Calculated properties

Within r2SCAN, Er3SiSe2 (Immm) is found to have a volume per atom of 23.5 Å³ per atom.
The (111) surface of Ni(C4H6N8)(N3)2 (P-1) was studied in the study of adsorption in HSE06 (starting from r2SCAN's structures), where its ΔE_ads(CO) at the HSE06 level equals 0.00 eV.
Within r2SCAN+rVV10, Eu4As2O (I4/mmm) is found to have a largest local moment of 6.81 Bohr magnetons, a Js of 1.86 T, a magnitude of the spin polarization at the Fermi level of 97 % and a lowest energy among non-FM spin configurations, referenced to FM of 11 meV per magnetic atom.
Na_i in clinopyroxene ZnSiO3 was studied in the study of a defect (r2SCAN, against HSE06's band edges, with one trapped carrier's self-interaction removed), where its defect formation energy at mid-gap under the most favorable growth conditions equals 0.59 eV and its mid-gap formation enthalpy ΔHf of the Na interstitial (Δμ_Na = 0 relative to the element) equals -0.98 eV.
Within r2SCAN+rVV10, alacranite (As8S9) is found to have a total magnetic moment per atom of 0.00 Bohr magnetons per atom.
Y3O4F (R-3m) was studied in r2SCAN, where its modulus of rigidity equals 57 GPa and its E-modulus equals 152 GPa.
delta-UO3 was studied in r2SCAN, where its total magnetic moment per atom equals 0.00 Bohr magnetons per atom.
Within r2SCAN, from the Fermi surface, α-MoSi2 (I4/mmm) is found to have a mean intraband plasma frequency of 2.32 eV.
KLaTeSe (R3m) was studied in HSE06, where its calculated band gap equals 2.37 eV.
GeTe2 (P42/nmc) (ISPIN = 1) was studied in r2SCAN+D4, where its formation energy per atom equals 0.00 eV/atom.
Ti3W2Si3O (P63/mcm) was studied in r2SCAN, where its modulus of rigidity equals 129 GPa and its E-modulus equals 325 GPa.
Within r2SCAN, Ni2RuPt (P4/mmm) is found to have a modulus of rigidity of 90 GPa and an E-modulus of 237 GPa.